According to HISS, Cd2Ge2Sb3P in #5 has a calculated band gap of 0.75 eV. According to evGW0@r2SCAN, Mo3Se4Te2 in #156 (at 2 GPa) has a calculated band gap of 1.20 eV. According to r2SCAN+D4, C6H13ClN2 in Cmc21 (at 1 GPa) has a calculated band gap of 5.22 eV. At the PBEsol+DMFT level, Sr3Rh7Cu2 in #166 shows a calculated band gap of 0.00 eV. At the HSE06 level, CrMo3C2N2 in #156 shows a calculated band gap of 0.00 eV. According to PBEsol+D3, Ba5As2OTe in #123 (cell parameters taken from Ba5Sb2OTe) has a calculated band gap of 0.57 eV. According to PBEsol, anti-Ruddlesden–Popper Ca4As2O in #139 has a calculated band gap of 1.09 eV. At the HSE12s level, Fe13Ge3 in #221 (under uniaxial strain of -3% in the [111] direction) shows a calculated band gap of 0.00 eV. According to HSE06+D3(BJ), C10Br8 in #14 has a calculated band gap of 2.75 eV. According to evGW0@r2SCAN, InGa3BP5 in #160 has a calculated band gap of 1.01 eV. At the sX-LDA level, Cd4Te2SSe in #8 shows a calculated band gap of 1.03 eV. According to HSE06, MnPd4Cu3Ni in #42 (at 4 GPa) has a calculated band gap of 0.00 eV. At the HSEsol level, CrMoP2 in #187 (ordered P-6m2 structure with 12% unlike-atom pairs) shows a calculated band gap of 0.00 eV. At the HSE06 level, MgCdCo2Ni2In2 in #115 (at 4 GPa) shows a calculated band gap of 0.00 eV. At the BEEF-vdW level, BeMgO2 in #122 shows a calculated band gap of 4.81 eV. According to B3PW91, Na4GaI5 in #12 has a calculated band gap of 4.27 eV. At the evGW@r2SCAN level, GeH4 in P212121 shows a calculated band gap of 10.15 eV. At the LDA level, Zn2Hg2SSe3 in #156 (remark: doubtful: the gap is so narrow that the bands may be crossed or inverted) shows a calculated band gap of 0.10 eV. At the HSE06 level, In5AlP6 in Pm (+1.5% biaxial strain in the (010) plane) shows a calculated band gap of 1.50 eV. According to r2SCAN+rVV10, HfZrRuCo in #216 has a calculated band gap of 0.00 eV. At the HSE06+D3(BJ) level, C52H46O4 in #2 (at 4 GPa) shows a calculated band gap of 2.43 eV. According to EV93, Sr2In2O2S3 in #12 has a calculated band gap of 2.41 eV. At the MS-B86bl level, SnZrSe3Te in Pm shows a calculated band gap of 0.00 eV. According to evGW@r2SCAN, tetragonal rutile stannic oxide (under +0.75% shear between [110] and [001]) has a calculated band gap of 3.62 eV. As measured, SnO2 (P42/mnm) has a band gap of 3.7 eV (n-type).